DFT results

monoclinic BiCa2O6Rh (space group P21/c) by DFT-r2SCAN → unsigned quadrupole coupling constant (QCC) of Bi 65.7 MHz, highest-frequency Bi NQR line 10.8 MHz, zz component of the Rh electric-field-gradient tensor in its principal axis system -4.16 ×10²¹ V/m², (Vxx − Vyy)/Vzz at the Rh site 0.61
tetragonal BiGaO6Ru (space group P42nm) by DFT-r2SCAN → unsigned quadrupole coupling constant (QCC) of Ga 13.1 MHz, highest-frequency Ga NQR line 6.55 MHz, zz component of the Ru electric-field-gradient tensor in its principal axis system 13.1 ×10²¹ V/m², (Vxx − Vyy)/Vzz at the Ru site 0.05, unsigned quadrupole coupling constant (QCC) of Ru 145 MHz, highest-frequency Ru NQR line 43.6 MHz
hexagonal F8IRb3 (space group P63mc) by DFT-r2SCAN → unsigned quadrupole coupling constant (QCC) of I 114 MHz, highest-frequency I NQR line 34.3 MHz
triclinic C22H24Cl2Cu2F2N4O12 (space group P-1) by r2SCAN+rVV10 → unsigned quadrupole coupling constant (QCC) of Cl 0.975 MHz, highest-frequency Cl NQR line 0.488 MHz, zz component of the F electric-field-gradient tensor in its principal axis system 27.7 ×10²¹ V/m², (Vxx − Vyy)/Vzz at the F site 0.12
B2P2N2Br4Cl6 (space group Cmce) by r2SCAN+rVV10 → unsigned quadrupole coupling constant (QCC) of Br 331 MHz, highest-frequency Br NQR line 166 MHz
NbCuGe (space group P4/nmm) by DFT-r2SCAN → unsigned quadrupole coupling constant (QCC) of Cu 5.42 MHz, highest-frequency Cu NQR line 2.71 MHz, zz component of the Ge electric-field-gradient tensor in its principal axis system 1.05 ×10²¹ V/m², (Vxx − Vyy)/Vzz at the Ge site 0.00, unsigned quadrupole coupling constant (QCC) of Ge 4.96 MHz, highest-frequency Ge NQR line 0.827 MHz
tetragonal CuFe2PdPt4 (space group P4mm) by DFT-r2SCAN → unsigned quadrupole coupling constant (QCC) of Cu 3.43 MHz, highest-frequency Cu NQR line 1.72 MHz
tetragonal ordered In0.5Al0.5Sb (space group P-4m2) by r2SCAN+rVV10 → unsigned quadrupole coupling constant (QCC) of Al 1.49 MHz, highest-frequency Al NQR line 0.448 MHz, zz component of the Sb electric-field-gradient tensor in its principal axis system -2.88 ×10²¹ V/m², (Vxx − Vyy)/Vzz at the Sb site 0.67, unsigned quadrupole coupling constant (QCC) of Sb 37.8 MHz, highest-frequency Sb NQR line 10.6 MHz
LaRu3Si2 (space group P6/mmm) by DFT-r2SCAN → unsigned quadrupole coupling constant (QCC) of Ru 83.2 MHz, highest-frequency Ru NQR line 22.7 MHz, zz component of the Si electric-field-gradient tensor in its principal axis system -0.05 ×10²¹ V/m², (Vxx − Vyy)/Vzz at the Si site 0.00
orthorhombic GaIn2PdPt2Zr3 (space group Amm2) by DFT-r2SCAN → unsigned quadrupole coupling constant (QCC) of In 90.2 MHz, highest-frequency In NQR line 13.7 MHz, zz component of the Ga electric-field-gradient tensor in its principal axis system 1.70 ×10²¹ V/m², (Vxx − Vyy)/Vzz at the Ga site 0.45, unsigned quadrupole coupling constant (QCC) of Ga 7.04 MHz, highest-frequency Ga NQR line 3.63 MHz
Ti2Pd9In (space group P4/mmm) by DFT-r2SCAN → unsigned quadrupole coupling constant (QCC) of In 37.9 MHz, highest-frequency In NQR line 6.31 MHz
CsLi2(OH)3 (space group P21/m) by DFT-r2SCAN → unsigned quadrupole coupling constant (QCC) of Li 0.131 MHz, highest-frequency Li NQR line 0.076 MHz
tetragonal MgMnRu2 (space group P4/mmm) by DFT-r2SCAN → unsigned quadrupole coupling constant (QCC) of Mn 3.44 MHz, highest-frequency Mn NQR line 1.03 MHz
rhombohedral Fe2O6Sr3 (space group R-3c) by r2SCAN+U → unsigned quadrupole coupling constant (QCC) of O 1.67 MHz, highest-frequency O NQR line 0.455 MHz
tetragonal Ba5Ga2Mg (space group I4/mcm) by DFT-r2SCAN → unsigned quadrupole coupling constant (QCC) of Ga 23.0 MHz, highest-frequency Ga NQR line 11.5 MHz
β-BiCsS2 (space group P21/c) by r2SCAN+rVV10 → unsigned quadrupole coupling constant (QCC) of Bi 342 MHz, highest-frequency Bi NQR line 53.7 MHz
tetragonal HfNTi2Zn (space group P4/mmm) by DFT-r2SCAN → unsigned quadrupole coupling constant (QCC) of Ti 56.0 MHz, highest-frequency Ti NQR line 12.0 MHz, zz component of the Zn electric-field-gradient tensor in its principal axis system 1.30 ×10²¹ V/m², (Vxx − Vyy)/Vzz at the Zn site 0.00, unsigned quadrupole coupling constant (QCC) of Zn 3.83 MHz, highest-frequency Zn NQR line 1.15 MHz
orthorhombic CaMg14Sb (space group Amm2) by DFT-r2SCAN → unsigned quadrupole coupling constant (QCC) of Sb 232 MHz, highest-frequency Sb NQR line 63.3 MHz
orthorhombic IrRuV (space group Cmcm) by DFT-r2SCAN → unsigned quadrupole coupling constant (QCC) of Ru 21.4 MHz, highest-frequency Ru NQR line 6.29 MHz
hexagonal Ag2GaY (space group P63/mmc) by DFT-r2SCAN → unsigned quadrupole coupling constant (QCC) of Ga 32.1 MHz, highest-frequency Ga NQR line 16.1 MHz
tetragonal LaN4PZn2 (space group I-42m) by DFT-r2SCAN → unsigned quadrupole coupling constant (QCC) of N 1.95 MHz, highest-frequency N NQR line 1.61 MHz
orthorhombic K2HgCl4·H2O (space group Pbam) by DFT-r2SCAN → unsigned quadrupole coupling constant (QCC) of H 0.260 MHz, highest-frequency H NQR line 0.202 MHz
tetragonal CoGa5Ti (space group P4/mmm) by DFT-r2SCAN → unsigned quadrupole coupling constant (QCC) of Co 7.05 MHz, highest-frequency Co NQR line 1.51 MHz
rhombohedral Br12K6Mo (space group R-3) by r2SCAN+rVV10 → unsigned quadrupole coupling constant (QCC) of Mo 0.725 MHz, highest-frequency Mo NQR line 0.217 MHz
monoclinic F15NbOSn6 (space group Cc) by DFT-r2SCAN → unsigned quadrupole coupling constant (QCC) of O 1.71 MHz, highest-frequency O NQR line 0.464 MHz
hexagonal CNiTi (space group P-62m) by DFT-r2SCAN → unsigned quadrupole coupling constant (QCC) of Ni 11.4 MHz, highest-frequency Ni NQR line 5.98 MHz
Sc3Ru3GaGe2 (space group P-62m) by DFT-r2SCAN → unsigned quadrupole coupling constant (QCC) of Ru 72.8 MHz, highest-frequency Ru NQR line 21.8 MHz, zz component of the Ga electric-field-gradient tensor in its principal axis system -0.16 ×10²¹ V/m², (Vxx − Vyy)/Vzz at the Ga site 0.00, unsigned quadrupole coupling constant (QCC) of Ga 0.669 MHz, highest-frequency Ga NQR line 0.335 MHz
tetragonal Al4Fe3Zn (space group P4/mmm) by DFT-r2SCAN → unsigned quadrupole coupling constant (QCC) of Al 2.26 MHz, highest-frequency Al NQR line 0.617 MHz
La6Ge2Te3S (space group C2/m) by r2SCAN+rVV10 → unsigned quadrupole coupling constant (QCC) of S 1.44 MHz, highest-frequency S NQR line 0.726 MHz
simmonsite AlF6LiNa2 by DFT-r2SCAN → unsigned quadrupole coupling constant (QCC) of Li 0.016 MHz, highest-frequency Li NQR line 0.009 MHz, zz component of the Al electric-field-gradient tensor in its principal axis system -0.081 ×10²¹ V/m², (Vxx − Vyy)/Vzz at the Al site 0.40, unsigned quadrupole coupling constant (QCC) of Al 0.287 MHz, highest-frequency Al NQR line 0.084 MHz
rhombohedral CoCmO3 (space group R-3c) by r2SCAN+U → unsigned quadrupole coupling constant (QCC) of O 5.67 MHz, highest-frequency O NQR line 1.70 MHz
CaCoGa3 (space group Pnma) by DFT-r2SCAN → unsigned quadrupole coupling constant (QCC) of Co 14.8 MHz, highest-frequency Co NQR line 3.11 MHz